First-principles data

[RPBE] pseudomorphic Ag film on Re(0001) (remark: the same calculation in r2SCAN+rVV10 missed its lab check on wetting): incremental formation energy per atom of layer 1 vs. unstrained bulk metal (negative values indicate wetting) = -0.21 eV, formation energy per atom of monolayer 2 relative to the unstrained bulk metal = 0.05 eV, formation energy per atom of monolayer 3 relative to the unstrained bulk metal = 0.06 eV, Δγ for the first monolayer, bulk-metal reference = -0.49 J m-2, E_b per atom at 1 ML vs. free atoms (positive = bound) = 2.22 eV, subsurface burial energy of the first monolayer, per atom (negative if burial is favored) = 1.67 eV